r²SCAN predicts that FeS₂ (space group Pnnm, No. 58) (cell parameters taken from FeSe₂) has a direction-averaged hole mass mh (harmonic mean) of 1.226 m_e.

PBEsol gives cubic O₃PbTi (remark: doubtful) an average electron effective mass of 0.65 m_e.